Computed values

Crystal	Case	Theory	Shortest Ni-Ni distance in the cluster [Å]	Shortest distance to a surface Ir atom [Å]	qB(cluster) [e]	Cluster-projected net spin moment, Hirshfeld scheme [Bohr magnetons]	Metal–support adhesion energy of the whole cluster, with the free cluster held in its adsorbed shape (positive if bound) [eV]
6-atom Ni cluster on the Ir(111) surface	lowest-energy 2D structure, lying flat	r2SCAN+rVV10	2.45	2.43	1.21	5.4	14.70